compound & case & theory & remark & result \\
\hline
uncovered (111) face of copper & surface Cu atom (bonded to 9 Cu, and to Cl and Hf of the adsorbate; 0.1 Å above the adsorbate-free surface's top heavy atom; one of 3 alike) beside intact adsorbed HfCl4, coverage 1.14 per nm² & r²SCAN on r²SCAN+rVV10 geometries & - & Bader charge of Cu (ground state) 0.11 e; Bader charge of Cu (with the core hole, counting its charge) 0.62 e; range of the initial-state Cu 2p3/2 shifts over the like atoms (highest less lowest) 0.08 eV \\
gaseous HfCl(OEt) & name: chloro(ethoxo)hafnium & r²SCAN-D4//ωB97X-D3(BJ) & not checked against measurements; the spin-orbit correction may lower a closed shell slightly too much & vertical ionization energy 7.20 eV; adiabatic ionization energy 6.51 eV; vertical electron affinity 0.65 eV; adiabatic electron affinity 0.77 eV \\